Calculated properties

The Ni(W) defect in HfWSi (Pnma) (substitution level 1/8) was studied in PBEsol, where its substitutional energy equals 0.21 eV.
The (100) surface plane of α-yttrium sulfide fluoride (3.7 Å thick layer) was studied in HSE06, where its calculated band-gap energy equals 4.30 eV.
Within HSE06, the (10-10) surface plane of In5AlAs6 (P31m) (12.7 Å thick layer) is found to have a surface energy σ of 0.48 J m-2.
Within LDA, the (10-10) surface of wurtzite LiBr (P63mc) (14.3 Å film) is found to have a valence band maximum below the vacuum level of 7.47 eV.
The (100) surface plane of SnSeTe (C2/m) (11.6 Å thick layer) was studied in HSE06 (remark: doubtful: it includes the strain energy of another functional's geometry), where its surface energy σ equals 0.05 J m-2.
Within PBEsol, the (10-11) surface plane of Ni2AuSn4 (R-3m) (7.2 Å thick layer) is found to have a vacuum work function of 4.35 eV.
VMoSi4 (Cmme) was studied in r2SCAN, where its enthalpy of formation equals -0.43 eV atom⁻¹.
Within r2SCAN+D3(BJ)-ATM, W substituting for Nb in BiNbO4 (C2/c) (1 in 4) is found to have a net μ_spin per cell of 1 μ_B and a maximum spin magnetic moment on a single atom of 0.450 μ_B.
Ag substituting for Mg in MgSO4 (Pmn21) (1 in 4) was studied in r2SCAN, where its a-axis length equals 6.098 angstrom, its b-axis length equals 4.712 angstrom, its lattice parameter c equals 4.664 angstrom, its mean distance between the dopant and its 6 nearest neighbours equals 2.366 angstrom and its relative change in volume per atom equals 4.343 %.
The neutral Sn(Pd) defect (site 2 of 3) in Sr2Pd4Sn3As (P-4m2) (supercell size: 30 atoms) was studied in optPBE-vdW, where its average DOS within approximately ±0.4 eV of the Fermi level equals 0.468 states/eV per atom.
CaLa2SbN (P4/mmm) was studied in r2SCAN, where its average DOS within approximately ±0.4 eV of the Fermi level equals 0.654 states/eV per atom.
Cu3Au-type TiPt3 was studied in TASK, where its average DOS within approximately ±0.4 eV of the Fermi level equals 0.581 states/eV per atom.
Within r2SCAN+rVV10, the Co(Zn) defect (site 2 of 3) in Sr2AuZn4Sn3 (C222) (substitution level 1/12) is found to have a substitutional energy of 0.63 eV.
The neutral Vac(Si) defect (site 5 of 8) in GeSi11 (Fmm2) (supercell size: 36 atoms) was studied in r2SCAN (remark: doubtful: the moment doesn't fit the electron count, so bands are partly filled on this k-mesh), where its net μ_spin per cell equals 0.962 μ_B and its maximum spin magnetic moment on a single atom equals 0.227 μ_B.
Within r2SCAN, CeIr2Sn2 (P4/nmm) is found to have an average DOS within approximately ±0.2 eV of the Fermi level of 1.121 states/eV per atom, a spin polarization near EF of 58.59 % and a maximum spin magnetic moment on a single atom of 0.865 μ_B.
Within vdW-DF, the (100) surface of Mn2CrCGe (I4/mcm) (7.8 Å film) (remark: doubtful: it includes the strain energy of another functional's geometry) is found to have a surface energy σ of 1.74 J m-2.
A (100)-oriented film of Co2PtNi3Al6 (~12 Å thick ({102} of the parent tetragonal lattice)) was studied in r2SCAN, where its average DOS within approximately ±0.2 eV of the Fermi level equals 0.382 states/eV per atom, its spin polarization near EF equals -10.41 % and its maximum spin magnetic moment on a single atom equals 1.293 μ_B.
Within r2SCAN, the (100) surface plane of ZrAg5 (C2/m) (13.1 Å thick layer) is found to have a surface energy σ of 1.21 J m-2.
Within r2SCAN+rVV10, BiSb3P4S4 (P1) (remark: doubtful: the reference from which the result counts may be unsound) is found to have an energy of mixing ΔE_mix (reference states: SbPS and BiPS, both in space group P1) of 0.300 meV per atom.
Within HSE06, the (10-10) surface of Pd3Ni3Ge2Si (P-62m) (5.4 Å film) is found to have an average DOS within approximately ±0.2 eV of the Fermi level of 0.284 states/eV per atom.
HfZrTi2S4Se4 (C2/m) was studied in rev-vdW-DF2, where its mean atomic volume equals 22.1 Å³ per atom.
Within MACE-MPA-0 (machine-learned potential), As substituting for Si (site 5 of 13) in Sn3Si13 (Cm) (1 in 26) is found to have a substitutional energy of 0.14 eV.
Within r2SCAN, VPd5 (Cmmm) is found to have an average DOS within approximately ±0.2 eV of the Fermi level of 0.974 states/eV per atom, a spin polarization near EF of 48.98 % and a maximum spin magnetic moment on a single atom of 1.642 μ_B.
Within PBEsol, Sr2TiCrO6 (Fm-3m) is found to have an a-axis length of 7.676 angstrom.
Fe2CoNiGe8 (Immm) was studied in PBEsol, where its magnetic moment equals 0.10 μ_B/atom.
Within r2SCAN, the (010) surface plane of Zr2TiRuN4 (P2_1/m) (6.4 Å thick layer) is found to have a surface energy σ of 2.40 J m-2.
Within r2SCAN, a sheet of As3Se4 (remark: doubtful) is found to have an average DOS within approximately ±0.4 eV of the Fermi level of 0.356 states/eV per atom.
Within PET-OMAD-S+D3(BJ) (machine-learned potential), the neutral Vac(Te) defect (site 1 of 5) in Sb6STe8 (Cm) (30-atom cell, chemical potentials of the pure elements) is found to have a ΔEf of 1.40 eV.
The (100) surface plane of ScCoFeGe2 (I-4m2) (3.9 Å thick layer) was studied in r2SCAN, where its average DOS within approximately ±0.2 eV of the Fermi level equals 0.698 states/eV per atom, its spin polarization near EF equals -5.66 % and its maximum spin magnetic moment on a single atom equals 2.713 μ_B.
Within LDA (VWN), LaIr3Pt2 (P6/mmm) is found to have an average DOS within approximately ±0.4 eV of the Fermi level of 0.855 states/eV per atom.
The (010) surface plane of Ca3Ni2Sn4 (C2/m) (6.8 Å thick layer) was studied in PBEsol, where its average DOS within approximately ±0.2 eV of the Fermi level equals 0.647 states/eV per atom.
Within r2SCAN, the (100) surface of YRh2Zn4 (P42/mnm) (7.4 Å film) is found to have an average nearest-neighbour interatomic distance of 2.551 angstrom, a distance between the top and bottom atomic planes of the slab of 6.921 angstrom and a min. internuclear distance of 2.443 angstrom.